First-principles data

formula  case  functional  remark  mean bond length of F bound to 1 cation (at the face with the lower vacuum level) [Å]  mean Bader charge of F bound to 1 cation (at the face with the lower vacuum level) [e]  mean bond distance from F to its 2 nearest-neighbor cations at the surface where the vacuum level is lower [angstrom]  average Bader charge of 2-fold cation-coordinated fluorine at the lower-vacuum-level surface [e]  mean bond distance from O to its 3 nearest-neighbor cations at the surface where the vacuum level is lower [angstrom]  average Bader charge of 3-fold cation-coordinated oxygen at the lower-vacuum-level surface [e]
free-standing (101) slab of tetragonal (P42/nmc) Hf₀.₅Zr₀.₅O₂ with 5 cation layers  4 HF adsorbed on each side of the slab per 45 Å² cell, Hf and Zr on alternating planes, indexed to a 3.6 × 3.6 × 5.2 Å bulk cell  r2SCAN+rVV10  not checked against measurements; it may have no barrier to the lower form; sensitive to the arrangement of H; only metastable  1.98  -0.73  2.20  -0.78  2.07  -1.29